Compound	Space group	Functional	Hole effective mass (harmonic mean over directions) [m_0]
HgTl2SnI4	C2/m	DFT (r2SCAN)	0.579